Simulation summary

1. InSb2Te4 (No. 166): r2SCAN+rVV10 energy of formation -0.19 eV per atom
2. V5S2Se2 (No. 87), random alloy: r²SCAN (remark: The cell didn't keep the structure that is given, since the atoms of one kind of site moved 0.16 Å together, so its values are those of a distorted form) energy of formation -0.96 eV per atom